Computed values

CuNCO (Cmcm), under an applied pressure of 8 GPa by LDA => hole effective mass (harmonic mean over directions) 0.900 mₑ
BiO2 (C2/c), +3% biaxial (100) strain at constant perpendicular cell length by r²SCAN (remark: doubtful) => hole effective mass (harmonic mean over directions) 2.493 mₑ
C10H14O4Pt (P-1), under an applied pressure of 2 GPa by HSE06+D3(BJ) (remark: doubtful) => hole effective mass (harmonic mean over directions) 1.493 mₑ
ordered Hg0.2Mg0.8Se0.4Te0.6 (R3m), uniaxially strained by -1.6% along [11-20] by AM05 => hole effective mass (harmonic mean over directions) 0.274 mₑ
LiAlC4N4 (P-43m) by HSE (remark: doubtful) => hole effective mass (harmonic mean over directions) 6.633 mₑ
PbCO3 (Pmmn), under an applied pressure of 8 GPa by rev-vdW-DF2 (remark: doubtful) => hole effective mass (harmonic mean over directions) 2.462 mₑ
double perovskite Ca2LaNbO6 by r²SCAN => hole effective mass (harmonic mean over directions) 3.161 mₑ
Mg2Al2Se5 (P-3m1), under an applied pressure of 3 GPa by LDA => hole effective mass (harmonic mean over directions) 0.574 mₑ